DFT results

Formula, Space group, Theory, Result
BaPd₂Si₂, "C2/c, monoclinic", r2SCAN meta-GGA, Ba 5p orbital occupancy per atom 6.0; occupied Ba 5p band center relative to the Fermi level -13.66 eV; Pd 4d orbital occupancy per atom 9.3; occupied Pd 4d band center relative to the Fermi level -3.96 eV; Si 3p orbital occupancy per atom 3.1; occupied Si 3p band center relative to the Fermi level -3.21 eV
Ru₂HfSn, "P4/mmm, tetragonal", r2SCAN meta-GGA, Sn 5p orbital occupancy per atom 2.6; occupied Sn 5p band center relative to the Fermi level -4.54 eV